formula; space group; method; result
TiRuZnSn; I-4m2, No. 119; PBEsol; formation energy per atom -0.3 eV/atom
CsMgBeF5; P1, No. 1; HSE06; volume 19 Å³ per atom